Simulation summary

Sr2HgSn (space group P4/mmm), P4/mmm chemical order, 67% hetero-pairs by DFT (LDA) => near-Fermi-level density of states (DOS, window half-width ≈ 0.4 eV) 0.433 states/eV per atom
SnSi5 (space group P-3m1) by SCAN => near-Fermi-level density of states (DOS, window half-width ≈ 0.4 eV) 0.195 states/eV per atom